Crystal & System & Theory & Remark & Result \\
\hline
8-formula-unit SrTiO3 perovskite supercell with 4 Hf substituted for Ti & one quasi-random cell, stress-free, space group Cc & r2SCAN+rVV10 & not checked against measurements & O contribution to the valence band maximum 0.97; fraction of Ti character at the bottom of the conduction band 0.84; fraction of Hf character at the bottom of the conduction band 0.07; fraction of O character at the bottom of the conduction band 0.06 \\
the gas-phase ion-pair formation e⁻ + AlMe(O2CH) → Al(O2CH)⁺ + CH3⁻ + e⁻ & - & PBE0-D3(BJ)//ωB97X-D3(BJ) & not checked against measurements & thermodynamic threshold energy at 0 K 10.21 eV \\
amorphous In-Ga-Zn-O (In:Ga:Zn = 1:3:2) & Ga atom (with a share of the trapped electrons; neighbours O at 1.86, 1.87 and 1.89 Å; nearest metal Ga at 2.40 Å; 2.95 Å from the defect) at interstitial H (charge -1; as a hydroxyl; nearest metals Zn at 2.6 Å, In at 2.6 Å, In at 2.7 Å, Ga at 3.0 Å and Ga at 3.1 Å) & LAK ΔSCF on r2SCAN geometries & not checked against measurements; a learned potential made the glass; metals trap two of the electrons, and in HSE06 such forms are almost never as stable as charge +1; without the cell's charged background, about 0.2 eV higher per unit of positive charge & gallium 2p core-level binding energy minus its mean value in the film without defects -0.64 eV \\
gas-phase dissociation Al(CH2Ph)Cl2⁺ → Al(CH2Ph)Cl + Cl⁺ & - & ωB97M-V//ωB97X-D3(BJ) & not checked against measurements & fragmentation energy at 0 K 9.88 eV \\